| crystal | space group | theory | remark | result | experiment |
|---|---|---|---|---|---|
| As2Se3 | Pnma | HSE06+D3 | - | volumetric mass density 5.210 g/cm^3; average nearest-neighbor distance 2.411 Å; cell parameter a 11.87 Å; b-axis length 3.690 Å; unit-cell parameter c 11.26 Å; mean separation ⟨d⟩ between arsenic and its 3 closest neighbors 2.499 Å | As2Se3 (amorphous, glass): density 4.64 g/cm³ |
| Cs2Rb2AgAu3S2Se2 | P1 | HSE06 | doubtful: the cells may differ in a second way, such as a distortion that only some of them made, so their differences needn't come from the stated change | volumetric mass density 4.810 g/cm^3 | - |
| Cd4HfSn3O12 | P-1 | r²SCAN | - | volumetric mass density 7.971 g/cm^3; average nearest-neighbor distance 2.105 Å; cell parameter a 5.492 Å; b-axis length 5.627 Å; unit-cell parameter c 7.929 Å; mean separation ⟨d⟩ between tin and its 6 closest neighbors 2.072 Å | - |
| Ta3NbSn2O12 | P1 | HSE06 | - | volumetric mass density 7.564 g/cm^3; average nearest-neighbor distance 1.923 Å; cell parameter a 4.868 Å; b-axis length 5.571 Å; unit-cell parameter c 8.960 Å; mean separation ⟨d⟩ between tantalum and its 6 closest neighbors 2.000 Å | - |
| Ca10N4SeS3 | P1 | HSE06 | - | volumetric mass density 2.779 g/cm^3; average nearest-neighbor distance 2.481 Å; cell parameter a 6.958 Å; b-axis length 6.998 Å; unit-cell parameter c 8.871 Å; mean separation ⟨d⟩ between selenium and its 7 closest neighbors 2.956 Å | - |
| YScRhPd | Imm2 | r²SCAN | - | volumetric mass density 7.516 g/cm^3; average nearest-neighbor distance 2.909 Å; mean separation ⟨d⟩ between scandium and its 8 closest neighbors 2.909 Å; mean separation ⟨d⟩ between yttrium and its 8 closest neighbors 2.909 Å | - |
| Al2BN3 | Amm2 | r2SCAN+rVV10 | - | volumetric mass density 2.688 g/cm^3; average nearest-neighbor distance 1.572 Å; cell parameter a 5.975 Å; b-axis length 8.767 Å; unit-cell parameter c 5.037 Å; mean separation ⟨d⟩ between boron and its 3 closest neighbors 1.467 Å | - |
| La2PbO5 | Pbam | HSE06 | - | volumetric mass density 8.356 g/cm^3; average nearest-neighbor distance 2.272 Å; cell parameter a 6.579 Å; b-axis length 9.881 Å; unit-cell parameter c 3.454 Å; mean separation ⟨d⟩ between lead and its 6 closest neighbors 2.201 Å | - |
| Ca3Hf2SnN6 | C2/m | r²SCAN | - | volumetric mass density 7.201 g/cm^3; average nearest-neighbor distance 2.288 Å; cell parameter a 5.692 Å; b-axis length 9.856 Å; unit-cell parameter c 5.903 Å; interaxial angle β in the conventional cell 108.8 degrees | - |
| HfTiSnSe6 | Cm | HSE06+D3 | - | volumetric mass density 6.018 g/cm^3; average nearest-neighbor distance 2.592 Å; cell parameter a 14.25 Å; b-axis length 3.698 Å; unit-cell parameter c 8.965 Å; interaxial angle β in the conventional cell 106.9 degrees | - |
| Zr3SOSe3Te | Cm | r2SCAN+D3(BJ) | - | volumetric mass density 5.010 g/cm^3; average nearest-neighbor distance 2.465 Å; cell parameter a 14.52 Å; b-axis length 3.676 Å; unit-cell parameter c 9.017 Å; interaxial angle β in the conventional cell 109.0 degrees | - |
| Cu2Al2S2TeSe | Pm | HSE06 | - | volumetric mass density 4.340 g/cm^3; average nearest-neighbor distance 2.348 Å; cell parameter a 6.749 Å; b-axis length 7.919 Å; unit-cell parameter c 6.829 Å; interaxial angle β in the conventional cell 108.7 degrees | - |
| BaSrLa2Co4O10 | I4/mmm | r²SCAN | doubtful: the cells may be in different spin or electronic states, so their differences needn't come from the stated change | volumetric mass density 6.335 g/cm^3; average nearest-neighbor distance 2.120 Å; cell parameter a 5.538 Å; unit-cell parameter c 15.36 Å; mean separation ⟨d⟩ between barium and its 12 closest neighbors 2.931 Å; mean separation ⟨d⟩ between strontium and its 12 closest neighbors 2.916 Å | - |
| Ca2Ga4SnGe | Cmmm | r²SCAN | - | volumetric mass density 5.393 g/cm^3; average nearest-neighbor distance 3.049 Å; mean separation ⟨d⟩ between tin and its 12 closest neighbors 3.128 Å; mean separation ⟨d⟩ between germanium and its 12 closest neighbors 3.086 Å | - |
| Ba5Se3STe | Cm | HSE06 | - | volumetric mass density 4.840 g/cm^3; average nearest-neighbor distance 3.248 Å; cell parameter a 14.88 Å; b-axis length 6.693 Å; unit-cell parameter c 10.54 Å; interaxial angle β in the conventional cell 134.9 degrees | - |
| Mg3BeCd2Se6 | P1 | HSE06 | - | volumetric mass density 4.275 g/cm^3; average nearest-neighbor distance 2.442 Å; cell parameter a 7.169 Å; b-axis length 7.167 Å; unit-cell parameter c 7.197 Å; mean separation ⟨d⟩ between beryllium and its 4 closest neighbors 2.280 Å | - |
| La2Y6AgAu3 | I4mm | PBEsol | - | volumetric mass density 8.046 g/cm^3; average nearest-neighbor distance 3.135 Å; cell parameter a 5.041 Å; unit-cell parameter c 24.53 Å; mean separation ⟨d⟩ between silver and its 8 closest neighbors 3.081 Å; mean separation ⟨d⟩ between gold and its 8 closest neighbors 3.070 Å | - |
| Cd2Zn4S2Te3Se | C2 | HSE06 | - | volumetric mass density 5.847 g/cm^3; average nearest-neighbor distance 2.559 Å; cell parameter a 8.259 Å; b-axis length 19.23 Å; unit-cell parameter c 4.181 Å; interaxial angle β in the conventional cell 120.0 degrees | - |
| Cu4Cd2Si2Te7Se | P1 | r²SCAN | - | volumetric mass density 5.662 g/cm^3; average nearest-neighbor distance 2.530 Å; cell parameter a 7.390 Å; b-axis length 7.407 Å; unit-cell parameter c 8.517 Å; mean separation ⟨d⟩ between tellurium and its 4 closest neighbors 2.643 Å | - |
| GaB4As2P2Sb | P1 | HSE06 | - | volumetric mass density 4.935 g/cm^3; average nearest-neighbor distance 2.060 Å; cell parameter a 4.961 Å; b-axis length 6.017 Å; unit-cell parameter c 6.037 Å; mean separation ⟨d⟩ between phosphorus and its 3 closest neighbors 1.984 Å | - |
| CaMgLa4Se5S | Pm | r²SCAN | - | volumetric mass density 5.487 g/cm^3; average nearest-neighbor distance 2.893 Å; cell parameter a 7.254 Å; b-axis length 4.184 Å; unit-cell parameter c 10.44 Å; interaxial angle β in the conventional cell 90.21 degrees | - |
| RbTl3Ta2S2Br10 | Pmm2 | r²SCAN | - | volumetric mass density 5.654 g/cm^3; average nearest-neighbor distance 2.742 Å; cell parameter a 7.263 Å; b-axis length 7.270 Å; unit-cell parameter c 10.70 Å; mean separation ⟨d⟩ between thallium and its 12 closest neighbors 3.681 Å | - |
| Sn4TeSe3 | Pm-3m | r²SCAN | - | volumetric mass density 6.118 g/cm^3; average nearest-neighbor distance 3.054 Å; cell parameter a 6.107 Å; mean separation ⟨d⟩ between tellurium and its 6 closest neighbors 3.054 Å; mean separation ⟨d⟩ between selenium and its 6 closest neighbors 3.054 Å | - |
| Zr6ZnBiSb | P-6 | r²SCAN | - | volumetric mass density 7.787 g/cm^3; average nearest-neighbor distance 2.871 Å; cell parameter a 7.744 Å; unit-cell parameter c 3.874 Å; mean separation ⟨d⟩ between antimony and its 9 closest neighbors 3.012 Å; mean separation ⟨d⟩ between bismuth and its 9 closest neighbors 3.064 Å | - |